First-principles data

Within rev-vdW-DF2, Al(C2H5)2(acac) on Al-terminated Ni2Al3(10-11) (acac: acetylacetonate) is found to have a zero-point energy change on adsorption (ΔZPE) of -0.03 eV, a net QTAIM charge on the adsorbate of -1.82 e, an adsorption-induced work function change at a coverage of one adsorbate per 1.93 nm² of -0.17 eV and a harmonic ν_max of the adsorbate of 3061 cm^-1. CH3CH2CH3 adsorbed on Al-terminated NiAl(100) was studied in rev-vdW-DF2, where its zero-point energy change on adsorption (ΔZPE) equals -0.01 eV, its net QTAIM charge on the adsorbate equals -0.08 e, its adsorption-induced work function change at a coverage of one adsorbate per 1.0 nm² equals -0.26 eV and its harmonic ν_max of the adsorbate equals 2999 cm^-1.